Compound; Space group; Functional; Remark; Heat of formation [eV/atom]
hexagonal AgCu5; P-62m; r2SCAN; -; 0.08
rhombohedral HgMn4S2Te3; R3m; PBEsol; not the ground state; -0.06
orthorhombic TaCoNiCu; Pmmm; r2SCAN; -; 0.02
trigonal SnZr3CGe3; P3m1; TPSS; doubtful: it includes the strain energy of another functional's geometry; 0.17
Hf3TaNb2Au2; I4mm; MS1; -; -0.30
trigonal PdTeSe; P3m1; PET-MAD-S 1.6 (machine-learned potential); -; -0.34
orthorhombic HgZnSTe; I2_12_12_1; r2SCAN; -; -0.46
trigonal Pb6S3Se2Te; P3m1; r2SCAN; -; -0.52
trigonal CoPdAu2In; P3m1; LDA; "not the ground state; doubtful: it includes the strain energy of another functional's geometry"; 0.17
hexagonal Ti4CuGaC2; P-6m2; PBEsol; -; -0.64
CaCu4P2; R-3m; rMS-RPBEl; doubtful: it includes the strain energy of another functional's geometry; -0.39
trigonal CsNbTeO6; P312; MACE-MPA-0 (machine-learned potential); -; -1.98